Simulation summary

the product complex for the gas-phase ligand-exchange reaction Mo(CH2CHCH2)4 + BH3 → MoH(CH2CHCH2)3 + BH2CH2CHCH2 (in the singlet electronic state) was studied in ωB97X-D3(BJ), where its d(Mo–C) for the bond broken by the reaction equals 3.65 angstrom, its Mayer bond order of the Mo–C bond broken in the reaction equals 0.00, its d(B–H) for the bond broken by the reaction equals 1.32 angstrom, its Mayer bond order of the B–H bond broken in the reaction equals 0.52, its Mo–H distance (bond formed in the reaction) equals 1.82 angstrom and its bond order (Mayer) of the Mo–H bond formed on going from reactants to products equals 0.40.